DFT results

HSE03 gives the (110) surface of Au8Ge (I4/mmm) (12.3 Å film) a density of states N(E) averaged over approximately E_F ± 0.2 eV of 0.238 states/eV per atom. r2SCAN predicts that the (100) surface of PdIn (C2/m) (12.2 Å film) has a density of states N(E) averaged over approximately E_F ± 0.2 eV of 0.452 states/eV per atom. LDA gives a two-dimensional (2D) nanosheet of ReMo2Se6 (Cm) (number of layers: 1) a density of states N(E) averaged over approximately E_F ± 0.2 eV of 0.505 states/eV per atom. LDA predicts that a (001) slab of MoV3 (Cmcm) (film thickness 8.6 Å) has a density of states N(E) averaged over approximately E_F ± 0.2 eV of 1.207 states/eV per atom. PBEsol gives the (110) surface of CoPt2 (I4/mmm) (7.6 Å film) a density of states N(E) averaged over approximately E_F ± 0.2 eV of 1.207 states/eV per atom, a spin polarisation of the electronic states near the Fermi level of -47.34 % and a largest atomic spin magnetic moment of 2.062 μ_B. PBEsol predicts that a (100) slab of CoAc4Cl5 (Immm) (film thickness 6.0 Å) has a density of states N(E) averaged over approximately E_F ± 0.2 eV of 0.198 states/eV per atom. TM gives a (101) slab of ZrScSe (P4/nmm) (film thickness 10.4 Å) a density of states N(E) averaged over approximately E_F ± 0.2 eV of 1.080 states/eV per atom. HISS gives Sn4SbP2 (R-3m) (remark: doubtful) a density of states N(E) averaged over approximately E_F ± 0.2 eV of 0.272 states/eV per atom. HSEsol predicts that a (10-10) slab of Al4MgSr (P6/mmm) (film thickness 8.0 Å) (remark: doubtful) has a density of states N(E) averaged over approximately E_F ± 0.2 eV of 0.416 states/eV per atom. LDA predicts that a (110) film of CuAl5 (about 9 Å thick ({111} on the underlying cubic axes), with In for the outermost Al) (remark: doubtful) has a density of states N(E) averaged over approximately E_F ± 0.2 eV of 0.350 states/eV per atom. r2SCAN gives Rh4Cu (R-3m) a density of states N(E) averaged over approximately E_F ± 0.2 eV of 1.141 states/eV per atom. HSE06 predicts that InMg5 (R32) has a density of states N(E) averaged over approximately E_F ± 0.2 eV of 0.381 states/eV per atom.